Simulation summary

[r²SCAN] Zn5Ga (space group Amm2): bulk elastic modulus = 70 GPa